Simulation summary

Calculations on the (010) facet of monoclinic ordered In$_{0.25}$Ga$_{0.25}$Al$_{0.5}$N in C2/m (t$_{film}$ = 7.5 Å) with r²SCAN yield an avg. NN distance r$_{NN}$ of 1.996 angstrom, a slab thickness between the outermost nuclei of 6.404 angstrom and a closest atom–atom distance of 1.883 angstrom.
With r²SCAN, we obtain for the (010) facet of monoclinic Ge$_{4}$Ti$_{3}$Zr$_{2}$ in P2$_{1}$/c (t$_{film}$ = 3.4 Å) an avg. NN distance r$_{NN}$ of 2.596 angstrom, a slab thickness between the outermost nuclei of 2.159 angstrom and a closest atom–atom distance of 2.540 angstrom.
Calculations on the (111) facet of cubic MoZn$_{3}$ in Pm$\bar{3}$m (t$_{film}$ = 11.0 Å) with r²SCAN yield an avg. NN distance r$_{NN}$ of 2.639 angstrom, a slab thickness between the outermost nuclei of 9.075 angstrom and a closest atom–atom distance of 2.586 angstrom.
Calculations on the (11$\bar{2}$0) facet of trigonal CTaTi in P3m1 (t$_{film}$ = 6.1 Å) with r²SCAN yield an avg. NN distance r$_{NN}$ of 2.071 angstrom, a slab thickness between the outermost nuclei of 4.522 angstrom and a closest atom–atom distance of 2.021 angstrom.
With r²SCAN, we obtain for the (100) facet of tetragonal thallium monosulfide in I4/mcm (t$_{film}$ = 3.8 Å) an avg. NN distance r$_{NN}$ of 2.729 angstrom, a slab thickness between the outermost nuclei of 2.335 angstrom and a closest atom–atom distance of 2.571 angstrom.
With PBEsol, we obtain for the (100) facet of tetragonal Fe$_{4}$Si$_{2}$Y in P4$_{2}$/mnm (t$_{film}$ = 10.5 Å) an avg. NN distance r$_{NN}$ of 2.358 angstrom, a slab thickness between the outermost nuclei of 10.12 angstrom and a closest atom–atom distance of 2.242 angstrom.
Calculations on the (11$\bar{2}$0) facet of trigonal ordered Sr$_{0.25}$Ca$_{0.75}$Cu in P3m1 (t$_{film}$ = 6.2 Å) with r²SCAN yield an avg. NN distance r$_{NN}$ of 2.690 angstrom, a slab thickness between the outermost nuclei of 4.341 angstrom and a closest atom–atom distance of 2.366 angstrom.
With r²SCAN, we obtain for the (001) surface of V3Zn2N in P4132 (8.1 Å film) an avg. NN distance r$_{NN}$ of 2.098 angstrom, a slab thickness between the outermost nuclei of 7.310 angstrom and a closest atom–atom distance of 1.804 angstrom.
With HSE06, we obtain for the (11$\bar{2}$0) facet of rhombohedral ordered InP$_{0.75}$As$_{0.25}$ in R3m (t$_{film}$ = 8.4 Å) an avg. NN distance r$_{NN}$ of 2.539 angstrom, a slab thickness between the outermost nuclei of 7.089 angstrom and a closest atom–atom distance of 2.514 angstrom.
With PBEsol, we obtain for the (110) facet of B2 uranium monoantimonide (t$_{film}$ = 15.6 Å) an avg. NN distance r$_{NN}$ of 3.133 angstrom, a slab thickness between the outermost nuclei of 13.40 angstrom and a closest atom–atom distance of 3.050 angstrom.
Calculations on the (100) surface of Cs3NaTe4 in Immm (8.6 Å film) with r²SCAN yield an avg. NN distance r$_{NN}$ of 3.238 angstrom, a slab thickness between the outermost nuclei of 7.000 angstrom and a closest atom–atom distance of 2.767 angstrom.
Calculations on the (11$\bar{2}$0) facet of trigonal C$_{4}$MoSi$_{2}$Ta in P3m1 (t$_{film}$ = 4.7 Å) with r²SCAN yield an avg. NN distance r$_{NN}$ of 1.872 angstrom, a slab thickness between the outermost nuclei of 3.405 angstrom and a closest atom–atom distance of 1.768 angstrom.
With PBEsol, we obtain for the (11$\bar{2}$0) facet of trigonal GeHgSe in P3m1 (t$_{film}$ = 3.9 Å) an avg. NN distance r$_{NN}$ of 2.547 angstrom, a slab thickness between the outermost nuclei of 2.163 angstrom and a closest atom–atom distance of 2.510 angstrom.
With r²SCAN, we obtain for the (101) surface of Cr2B in I4/mcm (6.5 Å film) an avg. NN distance r$_{NN}$ of 2.084 angstrom, a slab thickness between the outermost nuclei of 5.066 angstrom and a closest atom–atom distance of 1.970 angstrom.
Calculations on the (010) facet of orthorhombic CoNb in Pnma (t$_{film}$ = 5.9 Å) with r²SCAN yield an avg. NN distance r$_{NN}$ of 2.467 angstrom, a slab thickness between the outermost nuclei of 3.813 angstrom and a closest atom–atom distance of 2.457 angstrom.
Calculations on the (100) facet of tetragonal CaGeRhSi$_{2}$ in I4mm (t$_{film}$ = 8.3 Å) with r²SCAN yield an avg. NN distance r$_{NN}$ of 2.501 angstrom, a slab thickness between the outermost nuclei of 6.461 angstrom and a closest atom–atom distance of 2.285 angstrom.